Calculated properties

1. orthorhombic Hf2AlGe3 [No. 38]: DFT (r2SCAN) C44 87.6 GPa, C55 78.2 GPa, C66 125 GPa
2. monoclinic MgGa2TeS6 [No. 15]: DFT (r2SCAN) C44 29.5 GPa, C55 23.2 GPa, C66 24.6 GPa, C15 -0.7 GPa, C25 -2.7 GPa, C35 -0.6 GPa
3. tetragonal La2Ni4PdGa3 [No. 115]: DFT (r2SCAN) C11 148 GPa, C12 71.8 GPa, C13 106 GPa, C33 132 GPa, C44 39.2 GPa, C66 15.8 GPa
4. tetragonal ScHf4NbSi4 [No. 83]: DFT (r2SCAN) C16 -4.4 GPa
5. monoclinic Ca2Pt2P [No. 15]: DFT (r2SCAN) C44 34.1 GPa, C55 32.6 GPa, C66 53.9 GPa, C15 -3.2 GPa, C25 4.4 GPa, C35 -9.7 GPa
6. triclinic C10H8BrNO2 [No. 2]: r²SCAN+rVV10 C45 0.9 GPa, C46 -1.5 GPa, C56 0.3 GPa
7. triclinic Zr2ON2 [No. 1]: DFT (r2SCAN) C11 356 GPa, C12 142 GPa, C13 146 GPa, C22 343 GPa, C23 142 GPa, C33 345 GPa
8. monoclinic Sr2Pt2In [No. 15]: DFT (r2SCAN) C11 105 GPa, C12 43.1 GPa, C13 58.8 GPa, C22 98.3 GPa, C23 47.0 GPa, C33 112 GPa
9. monoclinic La4Ir2S [No. 12]: DFT (r2SCAN) C11 53.2 GPa, C12 28.1 GPa, C13 32.2 GPa, C22 85.7 GPa, C23 37.5 GPa, C33 80.1 GPa
10. monoclinic K2Pd(CN)4 [No. 14]: DFT (r2SCAN) C44 5.8 GPa, C55 3.6 GPa, C66 4.8 GPa, C15 -1.9 GPa, C25 -2.5 GPa, C35 -2.6 GPa
11. tetragonal La2MgO2Se2 [No. 115]: DFT (r2SCAN) C11 147 GPa, C12 34.3 GPa, C13 42.1 GPa, C33 94.8 GPa, C44 31.6 GPa, C66 39.4 GPa
12. monoclinic Mg2Ge3O8 [No. 12]: DFT (r2SCAN) C46 -4.0 GPa
13. tetragonal LaYPd4Si4 [No. 123]: DFT (r2SCAN) C11 210 GPa, C12 72.7 GPa, C13 110 GPa, C33 213 GPa, C44 69.9 GPa, C66 46.4 GPa
14. tetragonal Ca5Ag4Zn [No. 123]: DFT (r2SCAN) C11 54.4 GPa, C12 34.2 GPa, C13 30.2 GPa, C33 58.0 GPa, C44 16.0 GPa, C66 22.1 GPa
15. monoclinic Ta3Se4 [No. 12]: DFT (r2SCAN) C46 15.1 GPa
16. tetragonal C8H24FeN2Se10Sn4 [No. 82]: r²SCAN+rVV10 C16 0.7 GPa
17. monoclinic ZrO2: DFT (r2SCAN) C44 86.1 GPa, C55 88.7 GPa, C66 129 GPa, C15 47.5 GPa, C25 -6.0 GPa, C35 9.0 GPa
18. LaTaO4 [I41/a]: DFT (r2SCAN) (remark: elastically unstable) C16 -47.3 GPa
19. monoclinic Tl2CoF4 [No. 12]: r²SCAN+U (remark: elastically unstable) C44 -0.8 GPa, C55 7.6 GPa, C66 25.1 GPa, C15 -2.3 GPa, C25 3.6 GPa, C35 5.5 GPa
20. Ti4BTe2 [I4/m]: DFT (r2SCAN) C11 146 GPa, C12 39.3 GPa, C13 42.4 GPa, C33 195 GPa, C44 44.8 GPa, C66 53.6 GPa
21. C30H28CuN8O6S2 [P-1]: r²SCAN+rVV10 C11 22.5 GPa, C12 11.5 GPa, C13 9.5 GPa, C22 16.8 GPa, C23 11.0 GPa, C33 15.1 GPa
22. hexagonal La6NiGe2 [No. 189]: DFT (r2SCAN) C11 79.4 GPa, C12 40.4 GPa, C13 36.5 GPa, C33 82.2 GPa, C44 29.1 GPa
23. tetragonal Sr2RhPd3Sn4 [No. 115]: DFT (r2SCAN) C11 115 GPa, C12 48.1 GPa, C13 78.2 GPa, C33 114 GPa, C44 27.7 GPa, C66 14.0 GPa
24. SrMg2Zn [Cmcm]: DFT (r2SCAN) C11 41.8 GPa, C12 29.7 GPa, C13 29.7 GPa, C22 40.9 GPa, C23 12.4 GPa, C33 58.9 GPa
25. ZrCu2Al5 [I4/mmm]: DFT (r2SCAN) C11 229 GPa, C12 48.1 GPa, C13 85.4 GPa, C33 196 GPa, C44 100 GPa, C66 61.2 GPa
26. tetragonal Mn2RhPd9 [No. 123]: DFT (r2SCAN) C11 229 GPa, C12 145 GPa, C13 148 GPa, C33 230 GPa, C44 90.9 GPa, C66 94.5 GPa
27. Sm3Tl5 [Cmcm]: DFT (r2SCAN) C11 93.1 GPa, C12 49.0 GPa, C13 44.0 GPa, C22 93.7 GPa, C23 34.3 GPa, C33 96.9 GPa
28. triclinic Ag7IrF12 [No. 2]: DFT (r2SCAN) C11 59.6 GPa, C12 42.2 GPa, C13 35.7 GPa, C22 56.5 GPa, C23 43.2 GPa, C33 58.0 GPa
29. hexagonal LaHfGe3 [No. 194]: DFT (r2SCAN) C11 194 GPa, C12 62.3 GPa, C13 49.3 GPa, C33 163 GPa, C44 57.9 GPa
30. monoclinic ordered La3AsTe1.5S0.5 [No. 12]: r²SCAN+rVV10 C46 -11.5 GPa
31. monoclinic NiInTiS3 [No. 11]: DFT (r2SCAN) C44 30.5 GPa, C55 28.4 GPa, C66 25.1 GPa, C15 3.7 GPa, C25 6.1 GPa, C35 23.2 GPa
32. orthorhombic NbVB2 [No. 38]: DFT (r2SCAN) C44 211 GPa, C55 204 GPa, C66 262 GPa